Simulation summary

formula	symmetry	case	method	remark	result
Cu2MgSn3S8	R-3m	-	r²SCAN+rVV10	-	E_form -0.7 eV/atom
Al3 Nb2 Sc2	#191	-	r2SCAN	-	total magnetic moment per atom 0.0 Bohr magnetons per atom
Ag1 Hf1 Sc1 Se4 (110) surface	#91	-	r2SCAN	-	surface energy per unit area 0.5 J m⁻²
pyrochlore Ho2V2O7 (110) surface	-	-	r2SCAN	-	work function Φ 3.9 eV
PbBiTe4	P-3m1	-	r²SCAN+rVV10	-	density ρ 7.49 g/cm³; signed distance to the hull of all other phases (positive above) 31 meV/atom; crystal binding energy relative to isolated atoms 2.86 eV/atom
C2 La1 V1 (203) surface	#62	-	r2SCAN	perhaps lowered by a distortion	surface energy per unit area 1.3 J m⁻²
B6 Fe1 V1	#31	-	r2SCAN	-	modulus of rigidity 225 GPa; Young modulus 531 GPa
Sc5Hf2Cd2B12	P-3m1	(0001) surface	r2SCAN	-	work function Φ 4.3 eV
C3 Hf4 O1	#221	-	r2SCAN	-	density ρ 12.99 g/cm³; signed distance to the hull of all other phases (positive above) 69 meV/atom; crystal binding energy relative to isolated atoms 7.89 eV/atom; density of states at the Fermi energy 0.21 per eV per atom
As2 Ca10 S7	#12	neutral S vacancy (V_S), under sulfur-rich conditions	r2SCAN	-	E_f 5.3 eV
O8 Te1 V2	#147	-	r²SCAN+U+rVV10	-	average volume per atom 14 Å³/atom
Al1 Lu15 O40 Ti8	#1	-	r²SCANh	-	E_form -3.6 eV/atom